Computed values

compound; symmetry; system; method; result
Ti4SiSb2; I4/mcm; -; r²SCAN; "shear modulus of elasticity 62 GPa; Young's modulus of elasticity 151 GPa"
K2NiF4-type barium orthostannate; -; -; r2SCAN+rVV10; ΔHf -2.70 eV per atom
Mo2GaSi3; P4mm; (001) surface; r²SCAN; surface energy σ 1.67 J m⁻²
WMo35N19; Cm; neutral N vacancy, N-rich; r²SCAN; formation enthalpy 0.33 eV
Cs2BeSiTe4; C2; -; r2SCAN+rVV10; magnetization M 0.00 μ_B/atom
hexagonal Ti₄WC₄N; No. 194; -; r²SCAN; bulk elastic modulus 296 GPa
Nb3Au2TlC2; P3m1; -; r2SCAN+rVV10; "mass per unit volume 12.15 g cm⁻³; ΔE vs. competing phases 81 meV per atom; crystal binding energy relative to isolated atoms 6.05 eV per atom; density of states at the Fermi level 0.37 per eV per atom"
hexagonal MgHfS₂(0001) slab; No. 194; -; r²SCAN; surface energy σ 1.03 J m⁻²